Computed values

r2SCAN ΔSCF on r2SCAN+rVV10 geometries run on Si(100)-(2×1), with one Cl on each dimer atom, surface Si atom (bonded to Cl and 3 Si, and to C of the adsorbate; 1.8 Å below the adsorbate-free surface's top heavy atom) beside intact adsorbed CH2, coverage 0.85 per nm² (remark: at best metastable, as a reacted form is lower) finished: Si 2p3/2 core ionization energy (relative to the vacuum level of the surface with no adsorbate, calibrated using one experimental peak) = 105.62 eV, Si 2p3/2 binding energy shift relative to the substrate peak = 0.70 eV, initial-state contribution to the Si 2p3/2 core-level shift relative to the substrate peak = 0.44 eV, ΔBE_final(Si 2p3/2) vs. substrate peak = 0.26 eV
r2SCAN+rVV10 run on chlorinated monoclinic HfO2(-111) surface at a Cl coverage of 9.2 nm⁻², top Hf atom (originally bonded to 4 O and 3 Cl) carrying 2 NH2 (the surface has 2 Cl fewer), 1.31 nm² cell (remark: includes the strain of a crowded layer) finished: QTAIM charge of the Hf atom = 2.52 e, total Bader charge of the ligands = -1.17 e, outward atomic displacement of Hf = 2.82 Å, minimum Hf-surface bond length = 2.31 Å, number of bonds still linking the Hf atom to the surface = 2
HSE06 on r2SCAN geometries run on Ni atom dissolved interstitially in amorphous Zn2SiO4, charge +1, Fermi level at mid-gap, mean over cells' lowest sites (remark: not checked against measurements; a learned potential made the glass) finished: incorporation energy relative to an isolated Ni atom = -3.61 eV
r2SCAN molecular dynamics run on GaP (gallium phosphide) in F-43m, recoiling P atom, bonded to 4 Ga, 144-atom cell at 0 K, kicked about 3° off [110], 33° from pointing at a bonded neighbour, on a line that passes 0.2 Å from the P atom 3.9 Å ahead, one trajectory after a recoil of 15.7 eV finished: displacement of the primary knock-on atom from its lattice site at 40.01 fs = 2.48 Å, displacement of the primary knock-on atom from its lattice site at 57.92 fs = 3.02 Å, displacement of the primary knock-on atom from its lattice site at 86.61 fs = 3.49 Å, displacement of the primary knock-on atom from its lattice site at 133.57 fs = 3.58 Å, displacement of the primary knock-on atom from its lattice site at 192.74 fs = 3.46 Å, displacement of the primary knock-on atom from its lattice site at 291.88 fs = 3.39 Å